{"formula": "Ta2Au", "sg": "Fmmm", "xc": "HSE06", "D(E) averaged from about 0.2 eV below to about 0.2 eV above EF [states/eV per atom]": 0.476, "Fermi-surface average of vF [10⁵ m/s]": 6.176}
{"formula": "Y2ZrScP2", "sg": "Immm", "xc": "r²SCAN+D3(BJ)", "D(E) averaged from about 0.2 eV below to about 0.2 eV above EF [states/eV per atom]": 1.029}